r2SCAN+rVV10 run on MnScAsO [P4/nmm] finished: ΔEf = -1.91 eV atom⁻¹
r²SCAN run on BaLaO4B [P-421m] finished: magnetic moment = 0.00 μB per atom
r²SCAN run on MnSiN2 (manganese silicon nitride) [Pna21] finished: calculated smallest direct gap = 2.72 eV
r²SCAN run on MnCo [Pm-3m] finished: ΔEf = -0.12 eV atom⁻¹